Simulation summary

compound & symmetry & method & formation energy [eV/atom] & experimental value \\
\hline
Li2ThP2 & P-3m1 & r²SCAN+rVV10 & -1.21 & - \\
SrHfZrSnO$_{6}$ & #146 & r²SCAN+rVV10 & -3.18 & - \\
CaMgPt$_{2}$ & #194 & DFT-r2SCAN & -0.83 & - \\
SrSbSe$_{2}$F & #129 & r²SCAN+rVV10 & -1.92 & - \\
Ag$_{3}$TaTe$_{4}$ & #215 & r²SCAN+rVV10 & -0.21 & - \\
LaY$_{3}$I$_{2}$O$_{12}$Cl$_{2}$ & #18 & DFT-r2SCAN & -2.15 & - \\
Pb$_{2}$CdF$_{6}$ & #71 & DFT-r2SCAN & -2.52 & - \\
ScTiN$_{2}$ & #141 & DFT-PBEsol & -1.99 & - \\
AgMgO$_{2}$ & #194 & DFT-r2SCAN & -1.38 & - \\
Cs2CdVBr6 & Fm-3m & r²SCAN+U+rVV10 & -1.51 & - \\
ZrCl$_{4}$ (zirconium chloride) & #139 & r²SCAN+rVV10 & -2.03 & ZrCl4 (P2/c): formation enthalpy -234.17 kcal/mol, or -2.0309 eV/atom (298 K, chlorination calorimetry) \\
WOBr$_{3}$ (tungsten(V) oxytribromide) & #2 & r²SCAN+rVV10 & -1.08 & WOBr3 (phase not stated): formation enthalpy -527 kJ/mol, or -1.09 eV/atom (single crystal) \\
ZrIBr & #187 & r²SCAN+rVV10 & -1.24 & - \\
Y$_{2}$MgGa$_{2}$ & #127 & DFT-r2SCAN & -0.64 & - \\
GaPSeS$_{3}$ & #14 & r²SCAN+rVV10 & -0.46 & - \\
La$_{2}$Th & #186 & DFT-r2SCAN & 0.01 & - \\